First-principles data

Within optB86b-vdW, titanium tetrafluoride (No. 139) is found to have a volume per atom of 12.4 Å³/atom.